When the (11-20) face of rhombohedral Al3Ir in R-3m (4.3 Å thick) is calculated with r²SCAN, the specific surface energy is 1.64 J m⁻².

We ran PET-OMat-S (machine-learned potential) on the (11-20) face of L11 PtCo in R-3m (8.1 Å thick) and found that its specific surface energy is 2.19 J m⁻².

When the (010) surface of Cs3Rb3Cl3IBr2 in Cmm2 (8.7 Å film) is calculated with r²SCAN (remark: doubtful: it includes the strain energy of another functional's geometry), the specific surface energy is 0.18 J m⁻².

When the (110) face of rock-salt BaTe (12.5 Å thick) is calculated with PET-MAD-S 1.6 (machine-learned potential), the specific surface energy is 0.59 J m⁻².

When the (11-20) face of trigonal AlBN2 in P3m1 (8.6 Å thick) is calculated with PET-OMAD-S (machine-learned potential), the specific surface energy is 0.99 J m⁻².

We ran rigid-ion Morse (force field) on the (110) surface of rutile GeO2 in P42/mnm (12.5 Å film) and found that its specific surface energy is 1.90 J m⁻².

When the (001) surface of InGaBi2 in P42/nmc (4.9 Å film) is calculated with rSCAN (remark: doubtful: it includes the strain energy of another functional's geometry), the specific surface energy is 0.17 J m⁻².

We ran PBE on the (100) face of tetragonal Si3C2Ge in I-4m2 (4.9 Å thick) (remark: doubtful: it includes the strain energy of another functional's geometry) and found that its specific surface energy is 1.38 J m⁻².

When the (110) face of cubic Ra in Im-3m (17.9 Å thick) is calculated with PET-MAD-S 1.6 (machine-learned potential), the specific surface energy is 0.23 J m⁻².

We ran PBE on the (001) face of cubic RbBH4 in F-43m (17.4 Å thick) and found that its specific surface energy is 0.09 J m⁻².

When the (11-20) surface of CoCu in P-6m2 (6.1 Å film) is calculated with PBE (remark: doubtful: it includes the strain energy of another functional's geometry), the specific surface energy is 2.36 J m⁻².

When the (100) surface of OsO2 in P42/mnm (11.2 Å film) is calculated with MACE-MPA-0 (machine-learned potential), the specific surface energy is 1.75 J m⁻².

When the (100) face of tetragonal MoZrTe8 in P422 (12.9 Å thick) is calculated with vdW-DF-C09, the specific surface energy is 0.34 J m⁻².

We ran PBEsol on the (100) face of orthorhombic Ti2SiGe in Pmn2_1 (5.5 Å thick) and found that its specific surface energy is 1.92 J m⁻².

We ran PBEsol on the (110) face of orthorhombic MoB4 in Immm (5.1 Å thick) and found that its specific surface energy is 2.32 J m⁻².

We ran r²SCAN on the (110) surface of zinc-blende BeS in F-43m (20.7 Å film) and found that its specific surface energy is 0.70 J m⁻².

When the (110) face of orthorhombic SbVSe4 in Imma (7.7 Å thick) is calculated with PBE (remark: doubtful: it includes the strain energy of another functional's geometry), the specific surface energy is 0.15 J m⁻².

We ran MACE-MPA-0 (machine-learned potential) on the (001) face of monoclinic Sn2Cd2Ni3 in C2/m (4.9 Å thick) and found that its specific surface energy is 0.75 J m⁻².

When the (0001) surface of Sc3Al in P63/mmc (5.0 Å film) is calculated with PBEsol, the specific surface energy is 1.40 J m⁻².

When the (10-10) surface of wurtzite MgO in P63mc (11.4 Å film) is calculated with LDA (remark: doubtful: it includes the strain energy of another functional's geometry), the specific surface energy is 1.47 J m⁻². In experiments on MgO (phase not stated), the surface energy is 1.2 J/m² (single crystal, 77 K, approximate mean effective surface energy to initiate cleavage, pre-cracked and tested at -196 C, double-cantilever beam cleavage).

We ran revPBE on the (001) face of Ag (6.2 Å thick) and found that its specific surface energy is 0.69 J m⁻². Experimentally, Ag (Fm-3m) has a mean surface energy of 1.14 J/m².

We ran PW91 on the (11-20) surface of AgInTe2 in R3m (4.4 Å film) (remark: doubtful: it includes the strain energy of another functional's geometry) and found that its specific surface energy is 0.11 J m⁻².

When the (001) face of rock-salt AlN (4.0 Å thick) is calculated with PBEsol, the specific surface energy is 1.53 J m⁻².

When the (110) face of CaO (8.6 Å thick) is calculated with MACE-MPA-0 (machine-learned potential), the specific surface energy is 1.48 J m⁻². When CaO (Fm-3m) is measured, the mean surface energy is 1.31 J/m² (298 K, surface enthalpy).